DFT results

* O interstitial at the asymmetric Σ75 (3 -4 0)/(2 -11 10) GB (θ = 52.2°) in CsCl-structured NiAl, ML-potential energy ranking 45 of 141 (1 = lowest energy), solute loading 0.81 atoms per nm²: r²SCAN (remark: not checked against measurements) segregation energy from its most stable site in bulk NiAl (negative if bound) -1.04 eV